Simulation summary

PBE run on Mg4ZnS5 (C2/m), (100) surface, 21.2 Å film finished: average nearest-neighbour interatomic distance = 2.487 angstrom, slab thickness between the outermost nuclei = 20.67 angstrom, minimum nearest-neighbour distance = 2.268 angstrom
PBEsol run on fluorite-type CoSi2 (Fm-3m), (111) surface, 6.2 Å film finished: average nearest-neighbour interatomic distance = 2.284 angstrom, slab thickness between the outermost nuclei = 4.442 angstrom, minimum nearest-neighbour distance = 2.276 angstrom
r2SCAN+D3(BJ) run on BiSb₅Te₉ (Cm), ultrathin sheet, 1 monolayer finished: average nearest-neighbour interatomic distance = 3.025 angstrom, vertical height h between the lowest and highest atoms = 7.463 angstrom, unit-cell edge length a = 4.275 angstrom, cell parameter along the b axis = 22.26 angstrom
r2SCAN run on RuGe(110) (Pm3̄m), 4.2-Å-thick slab finished: average nearest-neighbour interatomic distance = 2.570 angstrom, slab thickness between the outermost nuclei = 2.189 angstrom, minimum nearest-neighbour distance = 2.570 angstrom
r2SCAN+D3(BJ) run on TiPBr (P3m1), ultrathin sheet, 1 monolayer finished: average nearest-neighbour interatomic distance = 2.495 angstrom, vertical height h between the lowest and highest atoms = 3.007 angstrom, unit-cell edge length a = 3.546 angstrom
PBE run on CuAl₃(112̄0) (R3̄m), 7.1-Å-thick slab finished: average nearest-neighbour interatomic distance = 2.611 angstrom, slab thickness between the outermost nuclei = 5.606 angstrom, minimum nearest-neighbour distance = 2.501 angstrom
PBE+D3(BJ) run on ZrSnSe₄ (P2/m), ultrathin sheet, 2-layer-thick film finished: average nearest-neighbour interatomic distance = 2.690 angstrom, vertical height h between the lowest and highest atoms = 9.294 angstrom, average spacing between adjacent layers = 6.085 angstrom
PBE run on LiZnP, (110)-cut slab, t ≈ 14 Å, outermost Li atoms replaced with Cu finished: average nearest-neighbour interatomic distance = 2.438 angstrom, vertical height h between the lowest and highest atoms = 12.50 angstrom, distance from a substituted site to the nearest host atom in the film = 2.328 angstrom
r2SCAN run on IrCoGeSi (P21), (100) surface, 13.8 Å film finished: average nearest-neighbour interatomic distance = 2.312 angstrom, slab thickness between the outermost nuclei = 12.98 angstrom, minimum nearest-neighbour distance = 2.239 angstrom
PBE run on PtBiTe (P213), (001) surface, 13.5 Å film finished: average nearest-neighbour interatomic distance = 2.743 angstrom, slab thickness between the outermost nuclei = 11.89 angstrom, minimum nearest-neighbour distance = 2.695 angstrom
PBE run on FeSi-type RuSi(001), 4.7-Å-thick slab finished: average nearest-neighbour interatomic distance = 2.392 angstrom, slab thickness between the outermost nuclei = 3.024 angstrom, minimum nearest-neighbour distance = 2.389 angstrom
PBEsol run on Mg₂ZnO₃(001) (I4/mmm), 6.3-Å-thick slab finished: average nearest-neighbour interatomic distance = 2.094 angstrom, slab thickness between the outermost nuclei = 4.301 angstrom, minimum nearest-neighbour distance = 2.068 angstrom
LDA run on PtCuAl₄(100) (I422), 9.1-Å-thick slab finished: average nearest-neighbour interatomic distance = 2.473 angstrom, slab thickness between the outermost nuclei = 7.519 angstrom, minimum nearest-neighbour distance = 2.446 angstrom
PBEsol run on NiSi2 (P-3m1), (0001) surface, 10.6 Å film finished: average nearest-neighbour interatomic distance = 2.369 angstrom, slab thickness between the outermost nuclei = 8.973 angstrom, minimum nearest-neighbour distance = 2.320 angstrom
PBEsol run on Co (Fm-3m), (001) surface, 19.3 Å film finished: average nearest-neighbour interatomic distance = 2.428 angstrom, slab thickness between the outermost nuclei = 17.19 angstrom, minimum nearest-neighbour distance = 2.400 angstrom
PBEsol run on wurtzite ZnO(101̄0), 5.6-Å-thick slab finished: average nearest-neighbour interatomic distance = 1.873 angstrom, slab thickness between the outermost nuclei = 3.821 angstrom, minimum nearest-neighbour distance = 1.851 angstrom